* SrLaAuTe3 [Cmcm]: r2SCAN+rVV10 distance between the nearest gold and tellurium atoms 2.77 angstrom, distance between the nearest lanthanum and tellurium atoms 3.21 angstrom, distance between the nearest strontium and tellurium atoms 3.37 angstrom